First-principles data

AgMg3Sn2 [#123]
functional: r2SCAN meta-GGA
width of the hyperbolic frequency range: 0.00 eV
average interband ε₂ between 800 and 2500 nm: 34